Computed values

Formula, System, Method, Remark, log10 uptake rate on Ru(0001) minus log10 uptake rate on SiOCH at 250 °C, log10 uptake rate on Ru(0001) minus log10 uptake rate on SiOCH at 350 °C
pristine Ru(0001) against a methylated amorphous SiO2 model of SiOCH bearing 2.8 Si-CH3 and 1.4 OH groups per nm², "initial uptake of (2,4-dimethylpentadienyl)(ethylcyclopentadienyl)ruthenium after the inhibitor acetic acid (100 Pa; a layer with a one-molecule gap in each cell wherever it stays, which leaves SiOCH with none), precursor pressure of 10 Pa", transition-state theory on optB88-vdW//r²SCAN+rVV10 (no better than guessing on published processes), "r2SCAN+rVV10 missed its lab check on sticking probabilities; first steps on ideal surfaces, not a film's selectivity; one patch of a glass that a learned potential made; the slab may have a lower form; this approach missed its lab check on selectivity; uptake on Ru(0001) is rough; uptake on SiOCH may be too low", -6.6, -5.9